Simulation summary

We ran GGA-PBEsol on the (101) surface of Sc2HfIn3 in P4/mmm (6.1 Å film) and found that its surface energy is 1.5 J/m².

We ran DFT-LDA on a (10-11)-oriented LaMn6Sn4Ge2 surface in No. 191 (8.1 Å thick) (remark: doubtful: it includes the strain energy of another functional's geometry) and found that its surface energy is 1.5 J/m².

When a (110)-oriented Y5RuIr4 surface in No. 123 (7.2 Å thick) is calculated with HSE06 hybrid DFT (remark: doubtful: it includes the strain energy of another functional's geometry), the surface energy is 1.6 J/m².

When the (010) surface of Mg3SSe2 in Cc (12.4 Å film) is calculated with DFT-LDA (remark: doubtful: it includes the strain energy of another functional's geometry), the surface energy is 0.7 J/m².

When the (11-20) surface of SrCu in R-3m (6.4 Å film) is calculated with BEEF-vdW (remark: doubtful: it includes the strain energy of another functional's geometry), the surface energy is 0.6 J/m².

When a (110)-oriented Ti3Pd2 surface in No. 123 (6.0 Å thick) is calculated with GGA-PBEsol, the surface energy is 2.0 J/m².

We ran PET-OMat-S (machine-learned potential) on a (110)-oriented Mn3Co2 surface in No. 12 (8.8 Å thick) and found that its surface energy is 2.8 J/m².

When a (100)-oriented PdNiAu6 surface in No. 139 (4.0 Å thick) is calculated with HSE06 hybrid DFT (remark: doubtful: it includes the strain energy of another functional's geometry), the surface energy is 0.9 J/m².